First-principles data

Task: estimate the RPBE//rev-vdW-DF2 result for SiH2N(CH3)2 adsorbed on Si-terminated PtSi(011) (axes b < a < c) (remark: the same calculation in rev-vdW-DF2 missed its lab check).
Answer: formation energy with CH$_4$(g), NH$_3$(g), SiH$_4$(g) and H$_2$(g) as reference species 1.37 eV

Task: estimate the PBEsol at r2SCAN's lattice result for Hf on Si's site next to interstitial H in alpha-quartz SiO2 in P3221 (charge +1, C1 symmetry, local vibrational mode: the only one found about its light atoms, mainly a stretch of O-H) (remark: further local modes may be missing; rough, as the stretch pulls hard on its neighbours).
Answer: ω$_{harm}$ 2781 cm^-1

Task: estimate the RPBE//rev-vdW-DF2 result for the reaction chain-C6* → CCCCC* + C* on Al/Co-terminated CoAl(110) (chain-C6: a chain of bare carbon atoms) (remark: not checked against measurements).
Answer: Δ$_r$E for separately adsorbed species 0.40 eV

Q: What does GGA-PBEsol give for Ir(111)-supported Al4 cluster (best structure from the search, no reaction with the substrate) (remark: the same calculation in r2SCAN+rVV10 missed its lab check)?
A: The energy gain per atom on clustering of isolated adatoms (positive if clustering is favourable) is 0.16 eV, the detachment energy of one atom to an isolated adatom is 0.12 eV, the energy per metal atom referenced to the bulk phase of the metal is -1.06 eV, the average binding energy per atom of the supported cluster, free-atom reference (positive = bound) is 4.87 eV and the fragmentation energy, N → 2 + 2 atoms, both fragments adsorbed is 0.49 eV.

Task: estimate the r2SCAN + spin-orbit coupling result for tetragonal RhHg$_2$ in P4/mmm, No. 123 (geometry optimized at the r²SCAN level).
Answer: a-axis ρ₀λ figure of merit in the constant-mean-free-path approximation 14.9 ×10⁻¹⁶ Ω m², ρ₀λ product along c (constant mean free path approximation) 18.1 ×10⁻¹⁶ Ω m² and ρ$_{0λ}$ from the directionally averaged conductivity in the constant-mean-free-path approximation 15.8 ×10⁻¹⁶ Ω m²

Q: What does a collision-limit estimate on r2SCAN-D4//PBE0-D3(BJ) give for the gas-phase reaction Sb(vinyl)Cl2 → SbCl2 + vinyl (remark: not checked against measurements)?
A: The log10 of an upper bound on the high-pressure rate constant in s⁻¹ at 200 °C is -8.9, the log10 of an upper bound on the high-pressure rate constant in s⁻¹ at 300 °C is -4.1 and the log10 of an upper bound on the high-pressure rate constant in s⁻¹ at 400 °C is -0.7.

Task: estimate the harmonic transition-state theory on optB88-vdW//rev-vdW-DF2 result for the reaction Zn(C2H5)* + MoO2I2* → Zn(C2H5)I* + MoO2I* on Mo(110) (remark: the same calculation in rev-vdW-DF2 missed its lab check on barriers; close to its periodic image, so may depend on the cell's size; no saddle, and the path may rise further; a reactant or product has no intact minimum).
Answer: log₁₀(k$_1$/s⁻¹), forward step, per site with θ = 1 for each adsorbed reactant, T = 200 °C 5.5, log₁₀(k$_1$/s⁻¹), forward step, per site with θ = 1 for each adsorbed reactant, T = 300 °C 6.7 and log₁₀(k$_1$/s⁻¹), forward step, per site with θ = 1 for each adsorbed reactant, T = 400 °C 7.4

Q: What does harmonic transition-state theory on rev-vdW-DF2 give for CHC* → CH* + C* on Co(0001) (remark: this method missed its lab check on barriers)?
A: The base-10 logarithm of the forward reaction rate constant in s⁻¹ at 200 °C is -1.0, the base-10 logarithm of the forward reaction rate constant in s⁻¹ at 300 °C is 1.4, the base-10 logarithm of the forward reaction rate constant in s⁻¹ at 400 °C is 3.1 and the log10 of the reverse rate constant in s⁻¹ at 300 °C, per site at unit coverages is 5.5.